- Au5NiPd2 [C222]: vdW-DF-cx theoretical electronic band gap 0.00 eV
- Au4BrClCs6 [I4/mmm]: DD-RSH-CAM theoretical electronic band gap 2.58 eV
- SrBaNI [P-6m2]: DFT (LDA) theoretical electronic band gap 1.55 eV
- BaGeMg [P4/nmm]: WC theoretical electronic band gap 0.00 eV
- rock-salt potassium fluoride, +1.6% biaxial (111) strain at constant perpendicular cell length: DD-RSH-CAM theoretical electronic band gap 12.36 eV; vs experiment: unstrained KF (rocksalt, Fm-3m): band gap 10.7 eV
- PbCO2Cl [C2/m], -2% biaxial strain in the (010) plane: MN15 theoretical electronic band gap 6.10 eV
- Ag5BrI4 [I4/mmm], (110) biaxial strain, ε = +2%: DFT-r2SCAN theoretical electronic band gap 1.12 eV
- Al3N2P [I-4m2]: HISS theoretical electronic band gap 1.43 eV
- D022 trinickel aluminide: HISS (remark: doubtful: it relaxed to a cell whose proportions differ from the given one's by over 8%) theoretical electronic band gap 0.00 eV; vs experiment: Ni3Al (phase not stated): band gap 0 eV (metallic, no gap)
- As2SSe2 [C2/m]: GW (G0W0@r²SCAN) theoretical electronic band gap 1.09 eV; vs experiment: As2SSe2 (amorphous): optical gap 1.62 eV (298 K, photon energy where absorption coefficient is about 8 cm-1, optical transmission)
- Nb3Zr4 [I4/mmm], lattice parameters set to Ta4Nb3 values: DFT-HSE06 theoretical electronic band gap 0.00 eV
- ZrMn2O6 [P-31m], at 10 GPa: DFT-HSE06 (remark: not the ground state) theoretical electronic band gap 3.69 eV